Simulation summary

According to r2SCAN, NaHf7Si7Te7 (C2/c, no. 15) has a magnetic moment of 0.00 μB per atom.